Calculations on a slab cut parallel to the (100) plane of RhPt$_2$Zn (approximately 8 Å in thickness, {110}-oriented with respect to the parent tetragonal axes) with DFT (r2SCAN) yield an electronic DOS in a window of about ±0.2 eV centered on the Fermi energy of 0.850 states/eV per atom, a spin polarization near the Fermi level of 6.69 % and a maximum site-projected spin moment of 0.429 μB. Calculations on CaHf$_4$S$_8$ (space group R-3m) with HISS yield an electronic DOS in a window of about ±0.4 eV centered on the Fermi energy of 0.272 states/eV per atom. With SevenNet-l3i5 (machine-learned potential), we obtain for K$_2$Au$_4$AsPSe$_8$ (space group P222) (remark: doubtful: it relaxed to a cell whose proportions differ from the given one's by over 8%) a cell volume per atom of 30.3 Å³ per atom. With EAM (force field), we obtain for Fe$_2$PtNi (space group I4/mmm) a G$_{VRH}$ of 45.22 GPa, a Hill Young's modulus E$_H$ of 124.8 GPa, a stiffness matrix element C11 of 187.1 GPa, a stiffness matrix element C12 of 164.1 GPa, a stiffness matrix element C13 of 162.5 GPa and a stiffness matrix element C33 of 213.7 GPa.